TiPd2Au3 [P21/m] by r²SCAN → interband ε2 (3 eV) 21, interband ε2 (5 eV) 6.2